Relaxed structures from a DFT study of As on N's site next to Mn on Ga's site in GaN (P63mc)

They can include metastable forms, forms that only their symmetry keeps from distorting, and reference structures, such as a clean host or a free molecule. Many lattices were held, and may come from another functional. Learned potentials proposed many of the starting structures, and made any amorphous part.

A supercell with the defect (1 As, 77 Ga, 1 Mn and 77 N atoms, net moment 4 μB), relaxed in HSE06:
156
Lattice="11.1438 -2.7574 5.1846 -1.592 -8.2721 10.3692 6.3679 -5.5148 -10.3692" pbc="T T T"
N 7.958 -6.424 -8.394
Ga 6.355 -7.353 -7.793
N 6.351 -7.358 -5.849
N 9.578 -7.371 -5.845
N 12.735 -7.351 -5.816
N 4.75 -4.608 -5.849
Ga 6.373 -9.183 -5.179
Ga 7.965 -6.516 -5.231
Ga 4.775 -6.434 -5.184
Ga 11.145 -6.433 -5.178
N 7.961 -6.587 -3.302
N 6.232 -3.601 -3.302
N 6.355 -9.215 -3.23
N 9.568 -9.222 -3.23
N 12.74 -9.193 -3.239
N 15.91 -9.197 -3.249
N 4.776 -6.432 -3.229
N 11.141 -6.432 -3.225
Mn 7.96 -4.591 -3.192
N 3.147 -3.671 -3.234
Ga 4.77 -10.119 -2.588
Ga 7.959 -10.11 -2.592
Ga 11.158 -10.125 -2.597
Ga 14.325 -10.113 -2.594
Ga 6.364 -7.372 -2.596
Ga 9.555 -7.378 -2.595
Ga 12.733 -7.355 -2.595
Ga 15.903 -7.365 -2.608
Ga 4.748 -4.585 -2.596
As 7.961 -4.595 -0.884
N 6.36 -12.867 -0.629
N 4.751 -10.146 -0.635
N 7.956 -10.12 -0.633
N 11.173 -10.142 -0.645
N 14.331 -10.111 -0.64
N 3.177 -7.356 -0.64
N 6.315 -7.438 -0.64
N 9.598 -7.443 -0.639
N 12.734 -7.358 -0.642
N 4.67 -4.593 -0.639
N 11.251 -4.593 -0.636
N 3.164 -1.829 -0.63
Ga 4.765 -11.968 0.016
Ga 11.158 -11.965 -0.004
Ga 7.944 -11.946 0.013
Ga 14.331 -11.946 -0.001
Ga 9.586 -9.256 -0.001
Ga 6.336 -9.248 -0.002
Ga 12.742 -9.194 -0.003
Ga 7.958 -6.693 0.047
Ga 4.77 -6.435 -0.001
Ga 11.143 -6.436 -0.003
Ga 14.317 -6.434 0
Ga 3.109 -3.673 0.001
Ga 6.141 -3.55 0.048
Ga 1.579 -0.91 0.013
N 9.547 -14.701 1.949
N 11.15 -11.954 1.948
N 3.194 -9.187 1.946
N 6.367 -9.199 1.948
N 4.777 -11.957 1.978
N 7.952 -11.951 1.977
N 14.328 -11.95 1.954
N 9.562 -9.204 1.951
N 12.734 -9.195 1.952
N 7.954 -6.473 1.974
N 1.598 -6.427 1.952
N 4.777 -6.433 1.954
N 11.129 -6.432 1.952
N 3.171 -3.677 1.952
N 6.334 -3.66 1.976
N 9.579 -3.663 1.979
Ga 7.956 -4.6 2.544
Ga 6.367 -12.867 2.628
Ga 9.561 -12.869 2.583
Ga 12.739 -12.87 2.589
Ga 4.776 -10.104 2.583
Ga 7.963 -10.1 2.583
Ga 11.151 -10.12 2.595
Ga 14.329 -10.11 2.591
Ga 3.183 -7.351 2.589
Ga 6.35 -7.367 2.608
Ga 9.559 -7.368 2.603
Ga 12.717 -7.357 2.586
Ga 1.584 -4.593 2.597
Ga 4.755 -4.603 2.606
Ga 11.162 -4.602 2.607
Ga 3.19 -1.843 2.581
Ga 6.363 -1.822 2.607
N 9.581 -12.878 4.525
N 12.74 -12.871 4.541
N 1.637 -10.113 4.544
N 4.784 -10.084 4.525
N 7.971 -10.082 4.525
N 11.143 -10.115 4.546
N 9.544 -7.351 4.548
N 12.691 -7.36 4.539
N 3.188 -7.343 4.543
N 1.595 -4.586 4.548
N 7.953 -4.601 4.512
N 14.319 -15.63 4.557
N 6.372 -12.864 4.641
N 6.363 -7.359 4.554
N 4.777 -4.604 4.552
N 11.142 -4.596 4.556
Ga 4.7 -11.907 5.137
Ga 8.04 -11.904 5.14
Ga 12.731 -14.703 5.187
Ga 11.16 -11.95 5.189
Ga 14.324 -11.949 5.18
Ga 3.201 -9.175 5.192
Ga 6.376 -9.195 5.192
Ga 9.563 -9.182 5.191
Ga 12.732 -9.193 5.183
Ga 1.604 -6.422 5.187
Ga 4.778 -6.438 5.192
Ga 7.953 -6.432 5.175
Ga 11.124 -6.434 5.187
Ga 3.193 -3.686 5.192
Ga 6.371 -3.679 5.174
Ga 9.537 -3.686 5.168
N 12.732 -14.704 7.136
N 8.098 -11.874 7.069
N 11.181 -11.944 7.137
N 3.17 -9.163 7.141
N 6.374 -9.202 7.145
N 9.575 -9.165 7.138
N 1.587 -6.429 7.139
N 4.783 -6.446 7.141
N 7.959 -6.432 7.131
N 11.146 -6.427 7.134
Ga 9.581 -12.858 7.776
Ga 12.755 -12.867 7.777
Ga 1.594 -10.107 7.779
Ga 4.759 -10.097 7.776
Ga 7.987 -10.099 7.777
Ga 11.152 -10.107 7.775
Ga 6.374 -7.363 7.777
Ga 0.002 -7.349 7.783
Ga 3.177 -7.338 7.78
Ga 9.556 -7.339 7.774
N 11.164 -10.1 9.733
N 4.725 -10.026 9.732
N 8.019 -10.029 9.734
N 6.379 -7.361 9.73
N 3.167 -7.319 9.735
N 9.566 -7.321 9.726
Ga 11.218 -11.939 10.376
Ga 8.187 -11.824 10.421
Ga 6.374 -9.197 10.37
Ga 3.145 -9.14 10.368
Ga 9.596 -9.138 10.374
N 11.15 -11.942 12.33
N 6.369 -9.197 12.327
N 9.555 -9.193 12.328
Ga 7.963 -10.098 12.978
